DFT-r2SCAN gives orthorhombic Y2Ir5B4 (space group Fmmm) a formation energy of -0.83 eV/atom.

r2SCANh gives tetragonal Be7Sn9As16 (space group I-4) a formation energy of -0.18 eV/atom.